Crystal & Case & Method & Remark & Result \\
\hline
Si0.5Ge0.5(100)-(2×1):H (1 H per dimer atom) & reaction Ge-H* + SiH2Cl2 → Ge-Cl* + SiH3Cl, 10 Pa gas pressure, 1.22 nm² cell & transition-state theory on ωB97M-V//r2SCAN+rVV10 & r2SCAN+rVV10 missed its lab check on sticking probabilities; one random arrangement of the alloy & common logarithm of the net per-site reaction rate in s⁻¹ at 150 °C, competition from other reactions ignored -13.9; common logarithm of the net per-site reaction rate in s⁻¹ at 250 °C, competition from other reactions ignored -11.1; common logarithm of the net per-site reaction rate in s⁻¹ at 350 °C, competition from other reactions ignored -9.2; common logarithm of the net per-site reaction rate in s⁻¹ at 450 °C, competition from other reactions ignored -7.8 \\
the gas-phase dissociative electron attachment e⁻ + Cu(acac)(N2) → Cu(N2)⁻ + acac & acac: acetylacetonato & ωB97M-V//ωB97X-D3(BJ) & not checked against measurements & thermochemical threshold E_th(0 K) 2.93 eV \\